Computed values

[r²SCAN+rVV10] O3 adsorbed on bare GaP(110), coverage 0.80 per nm², reacted: split into O (on Ga and P), PO (with P from the surface, on Ga) and O (on Ga), 2 O-O bonds opened: d_min(O_ads-Ga_surf) = 1.90 angstrom, d_min(O_ads-P_surf) = 1.54 angstrom